HISS predicts that Zr6CBi in R-3 has a calculated band-gap energy of 0.00 eV.

HISS+SOC predicts that CaO in Pm-3m has a calculated band-gap energy of 5.40 eV. When CaO (rocksalt, Fm-3m) is measured, the band gap is 6.9 eV.

PBEsol+SOC predicts that PuCoC2 in Amm2 (ε_biax = +1.5% in the (001) plane) has a calculated band-gap energy of 0.00 eV.

HSE06 hybrid DFT predicts that scheelite LuVO4 (ε_biax = -3.6% in the (110) plane) has a calculated band-gap energy of 3.84 eV. In the lab, unstrained LuVO4 (I41/amd) shows a band gap of 3.8 eV (single crystal).

DFT-LDA gives CeRuCr in Imma (remark: not the ground state; doubtful) a calculated band-gap energy of 0.00 eV.

r²SCAN+D3(BJ) gives C12H4N4S3 in Pna2_1 (external pressure of 4.5 GPa) a calculated band-gap energy of 1.12 eV.

optB88-vdW gives ordered Sn2.5Si1.5Pb in Imm2 a calculated band-gap energy of 0.00 eV.

HSE06 hybrid DFT predicts that CrB-type ScSi (external pressure of 2 GPa) has a calculated band-gap energy of 0.00 eV. In experiments on ScSi (Cmcm) at ambient pressure, the band gap is 0 eV (metallic, no gap).

HSE06 hybrid DFT gives MnFeCo3PtNi2 in P2/m a calculated band-gap energy of 0.00 eV.

DFT (PBEsol) gives Y2Mn3CoGa4 in P-4m2 (remark: not the ground state) a calculated band-gap energy of 0.00 eV.

HSE06 hybrid DFT gives TiSi2C3 in Cmc21 a calculated band-gap energy of 2.25 eV.

GW (G₀W₀@PBEsol) predicts that ordered Ge0.5Si0.5O2 in Cmmm (with the lattice vectors of SnSiO4) has a calculated band-gap energy of 2.95 eV.